We ran PET-OMat-S (machine-learned potential) on HfLu2Au in P4/mmm, tetragonal and found that its elastic constant C44 is 51.22 GPa, its Poisson's ratio (Hill average) is 0.294, its longitudinal speed of sound in a polycrystal is 3.160 km/s, its transverse speed of sound in a polycrystal is 1.706 km/s and its elastic Debye temperature is 197.6 K.
When Ti4AuInC2 in P-6m2 is calculated with SevenNet-0 (machine-learned potential), the elastic constant C44 is 52.18 GPa, the Poisson's ratio (Hill average) is 0.307, the longitudinal speed of sound in a polycrystal is 5.174 km/s, the transverse speed of sound in a polycrystal is 2.728 km/s and the elastic Debye temperature is 369.5 K.
We ran SevenNet-l3i5 (machine-learned potential) on MgSrZn2O4 in I-42m and found that its elastic constant C44 is 39.99 GPa, its Poisson's ratio (Hill average) is 0.339, its longitudinal speed of sound in a polycrystal is 5.041 km/s, its transverse speed of sound in a polycrystal is 2.488 km/s and its elastic Debye temperature is 350.8 K.
We ran MACE-MPA-0 (machine-learned potential) on Mg2Lu3In in P-3m1, trigonal and found that its elastic constant C44 is 22.47 GPa, its highest zone-centre vibration of the computed cell is 203.7 cm⁻¹, its Poisson's ratio (Hill average) is 0.289, its longitudinal speed of sound in a polycrystal is 3.406 km/s, its transverse speed of sound in a polycrystal is 1.855 km/s and its elastic Debye temperature is 209.2 K.